With DFT (r2SCAN), we obtain for MgRu5Si4 (P4/mmm) a reflectance (450 nm) of 40 %, a reflectance (550 nm) of 37 %, a reflectance (633 nm) of 37 % and a reflectance (650 nm) of 39 %. With DFT (r2SCAN), we obtain for Sc8RhIn3 (P63mc, #186) a reflectance (450 nm) of 45 %, a reflectance (550 nm) of 51 %, a reflectance (633 nm) of 54 % and a reflectance (650 nm) of 53 %. With DFT (r2SCAN), we obtain for UB2C (R-3m, #166) a reflectance (450 nm) of 42 %, a reflectance (550 nm) of 44 %, a reflectance (633 nm) of 48 % and a reflectance (650 nm) of 49 %. Calculations on Er2Ni2Ga (Immm, #71) with DFT (r2SCAN) yield a reflectance (450 nm) of 52 %, a reflectance (550 nm) of 53 %, a reflectance (633 nm) of 55 % and a reflectance (650 nm) of 56 %. With DFT (r2SCAN), we obtain for α-molybdenum disilicide a reflectance (450 nm) of 52 %, a reflectance (550 nm) of 46 %, a reflectance (633 nm) of 44 % and a reflectance (650 nm) of 44 %. With DFT (r2SCAN), we obtain for CaRh2GeSi (P4/nmm, #129) a reflectance (450 nm) of 46 %, a reflectance (550 nm) of 56 %, a reflectance (633 nm) of 62 % and a reflectance (650 nm) of 63 %. Calculations on Ba3Ir4Sn4 (I-43m, #217) with DFT (r2SCAN) yield a reflectance (450 nm) of 43 %, a reflectance (550 nm) of 41 %, a reflectance (633 nm) of 48 % and a reflectance (650 nm) of 47 %. With DFT (r2SCAN), we obtain for Pd5ZnAl2 (Pbam, #55) a reflectance (450 nm) of 56 %, a reflectance (550 nm) of 64 %, a reflectance (633 nm) of 67 % and a reflectance (650 nm) of 67 %. With DFT (r2SCAN), we obtain for W3Mo4Cr (P4/mmm, #123) a reflectance (450 nm) of 57 %, a reflectance (550 nm) of 58 %, a reflectance (633 nm) of 58 % and a reflectance (650 nm) of 58 %. With DFT (r2SCAN), we obtain for HfZr2Ti (I-4m2) a reflectance (450 nm) of 53 %, a reflectance (550 nm) of 55 %, a reflectance (633 nm) of 58 % and a reflectance (650 nm) of 59 %. With DFT (r2SCAN), we obtain for RaMg3Pb2 (C2/m) a reflectance (450 nm) of 56 %, a reflectance (550 nm) of 56 %, a reflectance (633 nm) of 54 % and a reflectance (650 nm) of 54 %. With DFT (r2SCAN), we obtain for Cr23C6 (Fm-3m, #225) a reflectance (450 nm) of 57 %, a reflectance (550 nm) of 57 %, a reflectance (633 nm) of 57 % and a reflectance (650 nm) of 57 %. With DFT (r2SCAN), we obtain for Ba2AuSn2 (C2/m, #12) a reflectance (450 nm) of 41 %, a reflectance (550 nm) of 46 %, a reflectance (633 nm) of 44 % and a reflectance (650 nm) of 44 %. With DFT (r2SCAN), we obtain for Mg3Rh2PdIn3 (P-62m, #189) a reflectance (450 nm) of 43 %, a reflectance (550 nm) of 50 %, a reflectance (633 nm) of 54 % and a reflectance (650 nm) of 55 %. With DFT (r2SCAN), we obtain for NiPtZn2 (I4/mmm) a reflectance (450 nm) of 55 %, a reflectance (550 nm) of 54 %, a reflectance (633 nm) of 59 % and a reflectance (650 nm) of 60 %. With r2SCAN+rVV10, we obtain for AgAuIn2Se4 (I-42m, #121) a reflectance (450 nm) of 25 %, a reflectance (550 nm) of 25 %, a reflectance (633 nm) of 27 % and a reflectance (650 nm) of 27 %.